Simulation summary

According to RPBE on rescaled r2SCAN geometries, Ta2N [P-3m1] (remark: not checked against measurements) has a bulk ballistic conductance per area at 300 K (along [0001]) of 0.893 ×10¹⁵ S/m².